Within LAK on r2SCAN geometries, an O atom (bonded to 2 In and 2 Zn; 3.15 Å from the defect) at interstitial H (charge -1; as H on metal; nearest metals Zn at 1.6 Å, In at 1.9 Å, In at 2.4 Å, In at 3.1 Å and In at 3.2 Å) in amorphous In-Ga-Zn oxide (In:Ga:Zn = 4:2:3) (remark: such values missed their lab check; a learned potential made the glass; usually not the lowest form at this charge; includes a lasting rearrangement of the glass) is found to have a ¹⁷O quadrupole coupling C_Q (eQV_zz/h) of 2.27 MHz.
the elementary step CH₃CHC* + * → CH₂CHC* + H* on tetragonal MoSi₂(112) with Si termination was studied in harmonic transition-state theory on RPBE//rev-vdW-DF2 (remark: the surface itself rearranges), where its log10(kf/s⁻¹) at 200 °C equals 8.0, its log10(kf/s⁻¹) at 300 °C equals 8.9 and its log10(kf/s⁻¹) at 400 °C equals 9.5.
Cu3Au-type NaPb₃ (r2SCAN structure) was studied in PBEsol + Boltzmann transport with a constant mean free path (remark: the same calculation in r2SCAN missed its lab check), where its effective carrier density derived from the magnitude of the averaged Hall coefficient at 295 K equals 7.46 ×10²² cm⁻³ and its Hall mobility per nm of mean free path at 295 K equals 0.821 cm²/Vs.
the aqueous oxidation of the Si-Ge bond of Si(OSiH3)2(GeH3)-GeH3 (a cluster model of SiGe under its native oxide) by HO2⁻ (3 further explicit waters, etchant at 1 mol/L, multistep oxidation) was studied in r2SCAN-D4/SMD//B3LYP-D4 (remark: this method missed its lab check; rough, as its top isn't a saddle; ωB97M-V's barriers for Ge and SiGe are far above those from measured etch rates), where its ΔG‡ at 25 °C (maximum rise in G from the reactants or any prior minimum) equals 32.7 kJ mol⁻¹ and its log10 of the Eyring rate constant per bond (s⁻¹) at 25 °C and 1 M etchant equals 7.1.
the elementary step CH₃NH₂* + * → CH₃* + NH₂* on Cu(111) was studied in harmonic transition-state theory on rev-vdW-DF2 (remark: this method missed its lab check on barriers), where its log10(kf/s⁻¹) at 200 °C equals -9.4, its log10(kf/s⁻¹) at 300 °C equals -5.4, its log10(kf/s⁻¹) at 400 °C equals -2.5, its log10(k_rev/s⁻¹) at 300 °C, per site at unit coverages equals -0.3 and its log10 of the reactive sticking probability at 300 °C equals -15.0.
Within DFT-HSE06, B/Gd co-substituted wurtzite AlN with cation-site fractions of 4.17% B and 4.17% Gd (stress-free, one quasi-random Al44B2Gd2N48 cell) (remark: not checked against measurements) is found to have an a lattice parameter of 3.113 Å and a unit-cell dimension along the c axis of 4.976 Å.
Within rev-vdW-DF2, c-[C(CH(CH₂)₂)CHCC(CH₃)(O)CHCH]* → c-[C(CH(CH₂)₂)CCHC(CH₃)(O)CCH]* + H* on Ru(10-15) is found to have a stretched C-H bond length in the TS geometry (bond breaking) of 1.62 Å, a rigid-slab imaginary frequency at the first-order saddle point, given as a positive number of 938 1/cm, a net Bader charge on the adsorbate in the activated complex of -1.64 e and a ZPE difference between transition state and initial state of -0.17 eV.
the reaction Rh(MeCp)(chd)* → Rh(chd)* + (MeCp)* on Rh(211) (chd: 1,3-cyclohexadiene) was studied in harmonic transition-state theory on optB88-vdW//rev-vdW-DF2 (remark: the same calculation in rev-vdW-DF2 missed its lab check on barriers; no saddle, as the path falls straight to the products), where its log10(kf/s⁻¹) at 200 °C equals 12.2, its log10(kf/s⁻¹) at 300 °C equals 12.4, its log10(kf/s⁻¹) at 400 °C equals 12.5, its log10(k_rev/s⁻¹) at 300 °C, per site at unit coverages equals -5.7 and its log10 of the reactive sticking probability at 300 °C equals 0.0.
Within r2SCAN+rVV10, HfO₂ (polar orthorhombic Pca2₁) doped with Mg on 3.12% of the cation sublattice and charge-balanced by vacancies on 1.56% of O sites ((111) film at -3% biaxial strain, one quasi-random Hf31MgO63 cell, uniform polarization reversal through the tetragonal structure) is found to have a V/N_cation at the transition state of 32.71 Å^3 and a theoretical band-gap energy (at the transition state) of 4.38 eV.
Within RPBE//r2SCAN+rVV10, the etch step (*Ge)2(*GeF)SiF + HF(g) → (*Ge)(*GeF)SiF2 + *GeH (HF breaking the Si-Ge back bond; Ge in place of three of the site's Si neighbours) on (2×1) Si(100) with one fluorine atom chemisorbed on each atom of the surface dimers (1.18 nm² cell) (remark: r2SCAN+rVV10 missed its lab check on barriers) is found to have a barrier height ΔE‡ above the adsorbed pre-reaction complex of 1.43 eV, a transition-state energy relative to the separated reactants of 1.44 eV and a reverse activation energy of 1.63 eV.
Within DFT (LDA), zinc and silicon co-doped zinc blende AlN, 25 at.% Zn and 25 at.% Si on the cation sublattice (stress-free, one quasi-random Al24Zn12Si12N48 cell) (remark: the same calculation in HSE06 missed its lab check) is found to have a theoretical band-gap energy (counting any defect levels) of 1.97 eV.
the gas-phase dissociative electron attachment e⁻ + WO2(OMe)2 → WO(OMe)2⁻ + O was studied in PBE0-D3(BJ)//ωB97X-D3(BJ) (remark: not checked against measurements), where its thermochemical reaction threshold ΔE(0 K) equals 6.42 eV.
Within PW6B95-D3(BJ)//ωB97X-D3(BJ) (ωB97X-V for some structures), the gas-phase oxidative addition Ru(cymene) + HCl → RuH(cymene)Cl (cymene: p-cymene) (remark: the same calculation in ωB97M-V missed its lab check on transition metals' reaction enthalpies) is found to have an enthalpy of reaction at 298 K of -240.4 kJ mol⁻¹.
I atom transfer from adsorbed SiI₃N(CH₃)₂ to the Si-terminated NbSi₂(10-12) surface, leaving SiI₂N(CH₃)₂* was studied in optB88-vdW//rev-vdW-DF2 (remark: the same calculation in rev-vdW-DF2 missed its lab check; further bonds break past the saddle), where its activation energy (Ea) relative to the adsorbed reactant state equals 0.05 eV and its saddle-point energy with respect to the gaseous reactant equals -1.05 eV.
Ta on Mo's site in free-standing monolayer 2H-MoTe2 was studied in dielectric-dependent range-separated hybrid r2SCAN (remark: a charge is only barely stable), where its preferred charge state when the Fermi level lies at the middle of the band gap equals -1 e, its most positive thermodynamically stable charge equals 1 e and its minimum stable charge state equals -1 e.
A defect pair of a vacant Zn site and a N dopant on an O site in InGaZnO₄ in P2/m, No. 10 (Ga and Zn ordered in rows, charge -2, spin 1/2, on the O site with 2 Ga and 2 Zn at a mean 2.03 Å, about Cs symmetry, nucleus: O with 2 Ga at 1.81 to 1.97 Å and 1 Zn at 1.91 Å, 2.84 Å from the atom with the most spin, mean of 2 alike) was studied in r2SCAN on HSE06 geometries, where its ¹⁷O quadrupolar coupling constant CQ equals 4.16 MHz and its ∫(ρ↑ − ρ↓) dV over the atom's Voronoi cell equals 0.022 electrons.
SiI* + H* → HI* + Si* on tetragonal WSi₂ (112), Si-terminated surface was studied in harmonic transition-state theory on r2SCAN+rVV10//rev-vdW-DF2 (remark: the same calculation in rev-vdW-DF2 missed its lab check on barriers; only an estimate, as no saddle converged), where its log10 of the forward rate coefficient in s⁻¹ per surface site at 200 °C, for unit coverages of the reactants equals -2.6, its log10 of the forward rate coefficient in s⁻¹ per surface site at 300 °C, for unit coverages of the reactants equals 0.4, its log10 of the forward rate coefficient in s⁻¹ per surface site at 400 °C, for unit coverages of the reactants equals 2.5 and its log10(k_rev/s⁻¹) at 300 °C, per site at unit coverages equals 12.7.
An O atom (bonded to 1 Ga and 3 Zn at 1.84 to 2.49 Å) in amorphous 2:1:1 indium-gallium-zinc oxide (defect-free, quenched sample 3) was studied in r2SCAN with semicore states (remark: such values missed their lab check; a learned potential made the glass), where its ¹⁷O quadrupole coupling C_Q (eQV_zz/h) equals 4.34 MHz.
Within r2SCAN with HSE06 band edges, a Si dopant on a Zr site in monoclinic ZrO₂ in P2₁/c, No. 14 (remark: a further charge may be stable) is found to have a highest stable defect charge state of 0.00 e and a lowest thermodynamically stable charge state of -2 e.
the reaction of SiH₄* with F* to form SiH₃* and HF* on Si-terminated C49-TiSi₂(021) (cell with a < c < b) was studied in rev-vdW-DF2 (remark: this method missed its lab check; a lower path, on which other bonds change too, may exist), where its transition-state energy relative to the separately adsorbed reactants equals 1.40 eV.
A Ga atom (bonded to 5 O; 3.26 Å from the defect) at interstitial H (charge +1; as a hydroxyl; nearest metals Ga at 2.3 Å, Ga at 2.4 Å, Ga at 2.4 Å, Ga at 2.8 Å and Ga at 3.0 Å) in glassy Ga₂O₃ was studied in DFT-r2SCAN (remark: such values missed their lab check; a learned potential made the glass), where its ⁷¹Ga quadrupolar coupling constant C_Q equals -12.4 MHz and its ηQ equals 0.33.
the third intermediate in the aqueous cleavage of the Si-N bond of SiF3-N(SiH3)2 (a cluster model of silicon nitride) by H2SO4 (3 further explicit waters, etchant at 1 mol/L, its parts already together, associative path; at this point: adduct) was studied in ωB97M-V/SMD//B3LYP-D4, where its Wiberg bond index (WBI) for the Si-N bond to the departing group equals 0.45, its partial charge on the central Si from IAO population analysis equals 2.00 e, its IAO charge on the leaving N equals -1.10 e and its Si-O Wiberg bond order (new bond) equals 0.71.
Within LAK on r2SCAN geometries, an O atom (bonded to 3 In and 1 Zn; 3.16 Å from the defect) at an O vacancy (charge +2; the missing O was bonded to 3 In; nearest metals In at 2.1 Å, In at 2.3 Å, In at 2.5 Å, In at 2.9 Å and In at 3.4 Å) in amorphous 10:1:1 indium-gallium-zinc oxide (remark: such values missed their lab check; a learned potential made the glass) is found to have a ¹⁷O quadrupole coupling C_Q (eQV_zz/h) of -2.60 MHz.
The 102 O atoms in amorphous 4:1:1 indium-gallium-zinc oxide (defect-free, quenched sample 3) was studied in LAK on r2SCAN geometries (remark: such values missed their lab check; a learned potential made the glass), where its mean absolute ¹⁷O quadrupolar coupling constant C_Q over all sites equals 3.02 MHz, its mean absolute ¹⁷O quadrupolar coupling constant C_Q over the 34 sites coordinated by 3 metal atoms equals 4.38 MHz and its mean absolute ¹⁷O quadrupolar coupling constant C_Q over the 67 sites coordinated by 4 metal atoms equals 2.36 MHz.
a 4-atom molybdenum nucleus on the clean monoclinic HfO₂(-111) surface (lowest form found, unreacted with the surface) was studied in r2SCAN+rVV10 (remark: this method missed its lab check; rests on an intact structure that is metastable against reacting with the surface), where its energy released per atom when isolated adatoms aggregate into the cluster (positive if exothermic) equals 2.22 eV and its detachment energy of one atom to an isolated adatom equals 3.16 eV.
Within DFT-r2SCAN, a vacant In site in bixbyite In₂O₃ (on the In site with 6 O neighbours at a mean 2.19 Å, net spin 1 μB at charge 0 and 0 μB at charge -1) (remark: one charge is never the lowest (negative U); a lower electronic state was found; the host also self-traps holes; such barriers missed their lab check, and real ones can be far lower) is found to have a Marcus hole-capture barrier, q = -1 of 0.01 eV.
Within r2SCAN + Boltzmann transport with a constant mean free path, Li₂IrIn in F-43m, No. 216 (r2SCAN structure) (remark: not checked against measurements) is found to have a relative resistivity change in a transverse magnetic field (orbital effect, averaged over three axes, B times mean free path of 100 T nm) of 0.55 %, a relative resistivity change in a transverse magnetic field (orbital effect, averaged over three axes, B times mean free path of 1000 T nm) of 20 %, an orbital contribution to the longitudinal magnetoresistance at Bλ = 100 T nm, averaged over x, y and z of 0.23 % and an orbital contribution to the longitudinal magnetoresistance at Bλ = 1000 T nm, averaged over x, y and z of 5.4 %.
Within r2SCAN + transition-state theory with a kT/h prefactor, an As dangling bond backed by one As atom, one Ga atom and one In atom near the Al₂O₃ interface with the As-terminated (001) face of In₀.₅Ga₀.₅As (1.3 Å into the In0.5Ga0.5As from interface 1, the upper As-terminated (001) face of In0.5Ga0.5As against Al2O3, total charge +1, reaction: As-H + H in a bond of the channel → bare As + H2) (remark: one path at one site in one model; the bonds that change differ from those named; the reactants have a lower arrangement; a lower spin state wasn't relaxed; not checked against measurements) is found to have a common logarithm of the forward rate coefficient in s⁻¹, with zero-point correction, at 125 °C of -5.9 and a common logarithm of the forward rate coefficient in s⁻¹, with zero-point correction, at 400 °C of 2.0.
the Ir(CH₂CHCH₂)* → Ir(CH₂CHCH)* + H* step on the Si-terminated IrSi(011) slab (axes b < a < c) was studied in rev-vdW-DF2 (remark: this method missed its lab check; the barrier may be too low, as DFT didn't follow the whole path), where its activation energy (Ea) relative to the adsorbed reactant state equals 1.46 eV.
Within harmonic transition-state theory on RPBE//rev-vdW-DF2, the surface reaction RhF* → Rh* + F* on the Si-terminated MnP-type RhSi(011) surface (axes b < a < c) is found to have a log10(k_rev/s⁻¹) at 300 °C, per site at unit coverages of 4.5.
Within r2SCAN ΔSCF, an In atom (neighbours O at 2.10, 2.18, 2.26 and 2.28 Å; H at 1.73 Å; nearest metal Zn at 3.05 Å; 1.73 Å from the defect) at an O vacancy holding two H (charge 0; as two H on metals; the missing O was bonded to 1 In, 1 Ga and 2 Zn; nearest metals Zn at 2.0 Å, Zn at 2.0 Å, Ga at 2.5 Å, In at 2.8 Å and Zn at 3.1 Å) in amorphous In-Ga-Zn oxide (In:Ga:Zn = 2:1:2) (remark: not checked against measurements; a learned potential made the glass; includes a lasting rearrangement of the glass) is found to have an In 3d chemical shift in binding energy, referenced to the average of all In sites in the defect-free film of -0.06 eV.
gaseous La(NH2) (name: amidolanthanum) was studied in B2GP-PLYP-D3(BJ)//ωB97X-D3(BJ) (remark: not checked against measurements; spin-contaminated), where its VEA equals 0.32 eV, its adiabatic electron affinity (AEA) equals 0.37 eV and its vertical detachment energy of the anion equals 0.44 eV.